Computed values

compound, system, method, remark, result
amorphous InGaZnO4 (cooled at 3 K/ps), "Zn atom (neighbours O at 1.90, 1.90 and 2.02 Å; nearest metal Zn at 3.00 Å; 1.75 Å from the defect) at an O vacancy (charge +1; the missing O was bonded to 2 In, 1 Ga and 1 Zn; nearest metals Zn at 1.8 Å, In at 2.0 Å, Ga at 2.1 Å, In at 3.1 Å and Ga at 3.6 Å)", HSE06 on r2SCAN geometries, a learned potential made the glass; it may ionize in a larger cell; this form is never the stable one in HSE06, s contribution to the local spin moment in the PAW sphere 0.021 electrons; p-electron spin moment of the atom within its PAW sphere 0.031 electrons; d contribution to the atomic spin moment inside the PAW sphere 0.020 electrons
baddeleyite-type hafnium dioxide, "arsenic atom occupying an oxygen lattice site (AsO), charge 0, spin 1/2, on the O site with 3 Hf at a mean 2.08 Å, about C1 symmetry, nucleus: Hf with 6 O at 2.02 to 2.24 Å and 1 As at 2.79 Å, 2.79 Å from the atom with the most spin", r2SCAN on HSE06 geometries, this charge is never the stable one; the isotropic part lacks core polarization, ¹⁷⁷Hf isotropic hyperfine parameter a_iso 23.6 MHz; b(¹⁷⁷Hf) in A∥ = a + 2b 2.72 MHz